Computed values

With r2SCAN+rVV10, we obtain for monoclinic Li(NH3)At (P21, no. 4) an electric field gradient V_zz at Li of -0.24 ×10²¹ V/m², an EFG asymmetry parameter η at the Li site of 0.00, a size of the Li NMR quadrupolar coupling C_Q of 0.233 MHz, a highest Li NQR frequency of 0.117 MHz, an electric field gradient V_zz at N of -7.22 ×10²¹ V/m² and an EFG asymmetry parameter η at the N site of 0.02.
With DFT (r2SCAN), we obtain for Zr3InN (C2/m) an electric field gradient V_zz at In of -21.3 ×10²¹ V/m², an EFG asymmetry parameter η at the In site of 0.29, a size of the In NMR quadrupolar coupling C_Q of 398 MHz, a highest In NQR frequency of 65.9 MHz, an electric field gradient V_zz at N of 0.39 ×10²¹ V/m² and an EFG asymmetry parameter η at the N site of 0.08.
Calculations on tetragonal Ca2PdZn7 (P-4m2, no. 115) with DFT (r2SCAN) yield an electric field gradient V_zz at Ca of 0.51 ×10²¹ V/m², an EFG asymmetry parameter η at the Ca site of 0.48, a size of the Ca NMR quadrupolar coupling C_Q of 0.507 MHz, a highest Ca NQR frequency of 0.106 MHz, an electric field gradient V_zz at Pd of 1.00 ×10²¹ V/m² and an EFG asymmetry parameter η at the Pd site of 0.00.
Calculations on monoclinic RbAg3Se2 (C2/m, no. 12) with DFT (r2SCAN) yield an electric field gradient V_zz at Rb of -2.00 ×10²¹ V/m², an EFG asymmetry parameter η at the Rb site of 0.34, a size of the Rb NMR quadrupolar coupling C_Q of 6.45 MHz and a highest Rb NQR frequency of 3.29 MHz.
Calculations on tetragonal YZrRhIr (P4mm, no. 99) with DFT (r2SCAN) yield an electric field gradient V_zz at Rh of -1.25 ×10²¹ V/m² and an EFG asymmetry parameter η at the Rh site of 0.00.
With r2SCAN+rVV10, we obtain for orthorhombic Cs2LiLuBi2 (Ibam, no. 72) an electric field gradient V_zz at Bi of 22.6 ×10²¹ V/m², an EFG asymmetry parameter η at the Bi site of 0.20, a size of the Bi NMR quadrupolar coupling C_Q of 231 MHz and a highest Bi NQR frequency of 38.3 MHz.
With r2SCAN+rVV10, we obtain for trigonal La2YSe3 (P-3m1, no. 164) an electric field gradient V_zz at La of -1.13 ×10²¹ V/m², an EFG asymmetry parameter η at the La site of 0.00, a size of the La NMR quadrupolar coupling C_Q of 5.65 MHz, a highest La NQR frequency of 1.21 MHz, an electric field gradient V_zz at Y of 0.48 ×10²¹ V/m² and an EFG asymmetry parameter η at the Y site of 0.00.
With DFT (r2SCAN), we obtain for tetragonal Zr2IrGa2 (P4/mnc, no. 128) an electric field gradient V_zz at Zr of -7.46 ×10²¹ V/m², an EFG asymmetry parameter η at the Zr site of 0.30, a size of the Zr NMR quadrupolar coupling C_Q of 31.8 MHz, a highest Zr NQR frequency of 9.36 MHz, an electric field gradient V_zz at Ga of 1.96 ×10²¹ V/m² and an EFG asymmetry parameter η at the Ga site of 0.41.
With DFT (r2SCAN), we obtain for Ho3(SeO3)4F (P63mc) an electric field gradient V_zz at F of -3.46 ×10²¹ V/m² and an EFG asymmetry parameter η at the F site of 0.00.
Calculations on Cu3GaCr8Se16 (R3m) with DFT (r2SCAN) yield an electric field gradient V_zz at Ga of 0.08 ×10²¹ V/m², an EFG asymmetry parameter η at the Ga site of 0.00, a size of the Ga NMR quadrupolar coupling C_Q of 0.317 MHz and a highest Ga NQR frequency of 0.158 MHz.
Calculations on monoclinic Rb6BrCl5 (C2/m, no. 12) with r2SCAN+rVV10 yield an electric field gradient V_zz at Br of -0.174 ×10²¹ V/m², an EFG asymmetry parameter η at the Br site of 0.10, a size of the Br NMR quadrupolar coupling C_Q of 1.30 MHz and a highest Br NQR frequency of 0.649 MHz.
Calculations on KTlBeI4 (P21/m) with r2SCAN+rVV10 yield an electric field gradient V_zz at K of -1.00 ×10²¹ V/m², an EFG asymmetry parameter η at the K site of 0.59, a size of the K NMR quadrupolar coupling C_Q of 1.45 MHz, a highest K NQR frequency of 0.767 MHz, an electric field gradient V_zz at Tl of -3.03 ×10²¹ V/m² and an EFG asymmetry parameter η at the Tl site of 0.32.